DFT results

monoclinic Cd4 S1 Se1 Te2 in No. 6 / DFT (PBEsol) / bulk elastic modulus 47 GPa
tetragonal Co2 Ir1 Ta1 in No. 123 / DFT (PBEsol) / bulk elastic modulus 298 GPa
tetragonal Mg2 Mn2 N1 in No. 123 / PET-OMat-S (machine-learned potential) / bulk elastic modulus 64 GPa
Fe3CoB4 in Imm2 / MACE-MPA-0 (machine-learned potential) / bulk elastic modulus 253 GPa
cubic Al1 Co2 Ga1 in No. 225, same cell size and shape as Co2MnGa / r2SCAN meta-GGA / bulk elastic modulus 193 GPa
YSc4N5 in I4/m / DFT (PBEsol) / bulk elastic modulus 200 GPa
cubic Ba1 O6 Sr1 Ti2 in No. 225 / DFT (PBEsol) / bulk elastic modulus 183 GPa
cubic C4 Hf1 Ta3 in No. 221 / DFT (PBE) / bulk elastic modulus 306 GPa
orthorhombic Al1 Cu6 Ga1 in No. 25 / PET-OMAD-S (machine-learned potential) / bulk elastic modulus 132 GPa
IrPd3GeSi3 in Pm / SevenNet-0 (machine-learned potential) / bulk elastic modulus 115 GPa
PtNiAl4 in I422 / MACE-MPA-0 (machine-learned potential) / bulk elastic modulus 136 GPa
Ta2W3 in C2/m / MACE-MPA-0 (machine-learned potential) / bulk elastic modulus 306 GPa